DFT results

C28H30O2S2 (P-1), at 2 GPa
functional: r²SCAN+D3(BJ)
remark: doubtful: the cell isn't fully relaxed
theoretical band gap: 0.59 eV

Cd4Mg3S2Se5 (R3m)
functional: r²SCAN
mean atomic volume: 21.1 Å3/atom

Cs2TlCl5 (I4mm), +1.5% uniaxial deformation along [110], cell otherwise fixed
functional: HLE16
hole eff. mass (directional harmonic avg.): 3.671 m_e

Ti3Co5 (Cmmm)
functional: MEAM (force field)
compression modulus: 169 GPa